At the PBEsol level, neutral interstitial calcium in trigonal Ca3 Ge1 In3 Pd2 in P31m (27-atom cell, from the pure elements) shows a defect formation energy of 2.78 eV.

At the HSE06 level, a neutral zirconium monovacancy (14-fold site) in hexagonal Ga1 Zr2 in P63/mmc (36-atom cell, Ga-rich) (remark: doubtful: it includes the strain energy of another functional's geometry) shows a defect formation energy of 0.38 eV.

According to r2SCAN, a neutral sulfur monovacancy (site 5 of 6) in trigonal S6 Sn3 Te2 Ti1 in P3m1 (36-atom cell, from the pure elements) (remark: doubtful: it includes the strain energy of another functional's geometry) has a defect formation energy of 1.66 eV.

At the PBEsol level, a neutral ruthenium-on-copper antisite (site 2 of 4) in tetragonal Al6 Cu4 Ni1 Ru1 in P4mm (48-atom cell, from the pure elements) shows a defect formation energy of -1.66 eV.

According to r2SCAN, a neutral ruthenium monovacancy (site 2 of 3) in tetragonal Al6 Co1 Ru5 in P4/mmm (24-atom cell, from the pure elements) has a defect formation energy of 1.64 eV.

At the r2SCAN level, neutral interstitial germanium in monoclinic Cd4 Ge1 O8 Sn1 in C2/m (28-atom cell, from the pure elements) shows a defect formation energy of 1.93 eV.

At the r2SCAN+SOC level, neutral interstitial ruthenium in monoclinic La1 Ru1 Sn1 in C2/m (36-atom cell, from the pure elements) (remark: doubtful: it includes the strain energy of another functional's geometry) shows a defect formation energy of 1.99 eV.

According to HSE06, a neutral aluminum-on-silver antisite (site 1 of 3) in orthorhombic Ag4 Al1 Ba2 Ga3 in C222 (30-atom cell, from the pure elements) (remark: doubtful: it includes the strain energy of another functional's geometry) has a defect formation energy of -0.64 eV.

According to r2SCAN+SOC, a neutral tungsten monovacancy in tetragonal Mo2 Nb1 W1 in P4/mmm (32-atom cell, from the pure elements) (remark: doubtful: it includes the strain energy of another functional's geometry) has a defect formation energy of 4.59 eV.

At the r2SCAN+rVV10 level, a neutral oxygen monovacancy (1-fold site) in trigonal Fe1 K1 Mo2 O8 in P-3m1 (36-atom cell, from the pure elements) shows a defect formation energy of 4.55 eV.

According to SevenNet-l3i5 (machine-learned potential), neutral interstitial sulfur in monoclinic Be2 S1 Se4 Zn3 in Cm (30-atom cell, from the pure elements) has a defect formation energy of 1.16 eV.

According to PET-OMat-S+D3(BJ) (machine-learned potential), a neutral Ca-on-Mg antisite in Ca4Mg3H14 in P-62m (63-atom cell, from the pure elements) has a defect formation energy of -0.39 eV.

According to HSE06, a neutral fluorine interstitial defect in trigonal O6 Pt1 Sr1 W1 in P312 (27-atom cell, from the pure elements) has a defect formation energy of -0.21 eV.

According to HSE06, a neutral aluminum monovacancy (site 1 of 2) in trigonal Al2 Cu3 Ti5 in P3m1 (40-atom cell, from the pure elements) (remark: doubtful: it includes the strain energy of another functional's geometry) has a defect formation energy of 2.28 eV.

According to r2SCAN+D3(BJ), a neutral sulfur monovacancy (next to 2 Cd and 2 Hg) in tetragonal Cd1 Hg2 S3 in I-4m2 (30-atom cell, from the pure elements) (remark: doubtful: it includes the strain energy of another functional's geometry) has a defect formation energy of 2.14 eV.

At the HSE06 level, a neutral hydrogen interstitial defect in trigonal Ac1 Li2 Na1 P2 in P-3m1 (54-atom cell, from the pure elements) (remark: doubtful: it includes the strain energy of another functional's geometry) shows a defect formation energy of 1.23 eV.